Computed values

Calculations on I substituting for Te in Nb2Te (P4/nmm) (1 in 8) with r²SCAN+SOC yield a density of electronic states g(E) within roughly 0.4 eV on either side of the Fermi level of 0.646 states/eV per atom.
With HSE06, we obtain for a tin substitutional on niobium (site 2 of 2) in N6Nb3Ta2V (P-6m2) (substitution level 1/12) a density of electronic states g(E) within roughly 0.4 eV on either side of the Fermi level of 0.192 states/eV per atom.
With PBEsol, we obtain for Hg substituting for Ga in SrPtGa (P63/mmc) (1 in 8) a density of electronic states g(E) within roughly 0.4 eV on either side of the Fermi level of 0.539 states/eV per atom.
Calculations on CoGe7Pd2Sb (P1) with HSE06 yield a density of electronic states g(E) within roughly 0.4 eV on either side of the Fermi level of 0.275 states/eV per atom.